| compound | symmetry | case | functional | remark | result | experiment |
|---|---|---|---|---|---|---|
| Cu | Fm-3m | - | WC+SOC | - | near-Fermi-level density of states (DOS, window half-width ≈ 0.4 eV) 0.306 states/eV per atom | - |
| Sb2Se2Te | - | nanosheet, bilayer, 180° twist, Se on top of Te | hybrid DFT (HSE06) | doubtful | ionisation energy 4.61 eV | - |
| Cs2CdPbF6 | Fm-3m | 1/1 SL | DFT (PBE) | - | computed Eg 3.70 eV | - |
| Cs2PtC2 | P-3m1 | - | rSCAN | doubtful: it includes the strain energy of another functional's geometry | ΔHf -0.19 eV/atom | - |
| A15 Nb3Sn | Pm-3n | - | DFT (r2SCAN) | - | computed Eg 0.00 eV | band gap = 0 eV (A15, a metal, no gap) |
| TiSSe | - | nanosheet, bilayer, 180° twist, Se on top of S | vdW-DF-cx | - | near-Fermi-level density of states (DOS, window half-width ≈ 0.2 eV) 0.240 states/eV per atom; binding energy per unit area between the two layers 0.266 J/m2 | - |
| WSeTe | - | sheet, two layers, turned 180°, Se over W | rVV10 | - | binding energy per unit area between the two layers 0.450 J/m2 | - |
| HfSeTe | - | sheet, two layers, parallel, Te over Te | DFT-LDA | - | near-Fermi-level density of states (DOS, window half-width ≈ 0.2 eV) 0.235 states/eV per atom | - |
| cadmium thiogallate (CdGa2S4) | - | - | PBE+D3(BJ) | doubtful: it includes the strain energy of another functional's geometry | ΔHf -0.78 eV/atom | - |
| Ba2F2IBr | P4mm | 1/1 SL | DFT (r2SCAN) | - | average high-frequency dielectric constant 3.230; polarization-averaged long-wavelength refractive index 1.797; optical anisotropy Δn (ne − no) -0.037 | - |
| TiPtGe2 | Pmn2_1 | - | DFT (PBE) | - | near-Fermi-level density of states (DOS, window half-width ≈ 0.4 eV) 0.454 states/eV per atom | - |
| Cd3HgSeSTe2 | P3m1 | 1 + 1 superlattice | DFT-LDA | - | highest Γ-point phonon frequency of the simulation cell 273.3 cm-1 | - |